Computed values

With r²SCAN, we obtain for the calcium-gallium pair (Ca$_{Ga}$–Ga$_{i}$) in monoclinic Ga$_{2}$O$_{3}$ (charge 0, on the Ga site with 6 O at 1.94 to 2.07 Å) a Bader atomic charge at a single O site (distance to defect centre: 1.1 Å) of -1.34 e, a Bader atomic charge at a single Ga site (distance to defect centre: 1.8 Å) of 1.40 e, a Bader atomic charge at a single O site (distance to defect centre: 1.9 Å) of -1.30 e, a Bader atomic charge at a single Ga site (distance to defect centre: 2.5 Å) of 1.88 e, a Bader atomic charge at a single O site (distance to defect centre: 2.6 Å) of -1.33 e and a Bader atomic charge at a single Ga site (distance to defect centre: 2.6 Å) of 1.89 e. With r2SCAN on r2SCAN+rVV10 geometries, we obtain for a surface O atom (bonded to 3 Hf; 3.2 Å below the adsorbate-free surface's top heavy atom; one of 2 alike) beside intact adsorbed Ta(NMe2)5 on fluorinated monoclinic HfO$_{2}$($\bar{1}$11) with a surface F density of 18.3 × 10¹⁴ cm⁻² (coverage 0.76 per nm²) (remark: the surface is metastable, as it has a lower form; a bond of the surface opens) a ground-state Bader charge of O of -1.26 e, a final-state Bader charge of O, including the core-hole charge of -0.76 e and a CLS_max − CLS_min for O 1s over like atoms (initial state) of 0.07 eV.